DFT results

formula; system; method; remark; change in the ferromagnetic slab's spin magnetic moment on monolayer formation [μB per molecule]
bare Ni(111) substrate; ordered monolayer of the carboxylic acid C5H10O2 (R-COOH → RCOO* + ½ H2, R = butyl), packing density 5.5 molecules/nm², 2 per supercell; optB88-vdW on rev-vdW-DF2 geometries; "not checked against measurements; uncertain by about 0.2 μB"; 0.2
bare Co(0001) substrate; ordered monolayer of the phosphonic acid C10H6F17O3P (R-PO(OH)2 → RPO3H* + ½ H2, R = 1H,1H,2H,2H-perfluorodecyl), packing density 3.17 molecules/nm², 1 per supercell; BEEF-vdW on rev-vdW-DF2 geometries; "not checked against measurements; uncertain by about 0.2 μB"; 0.1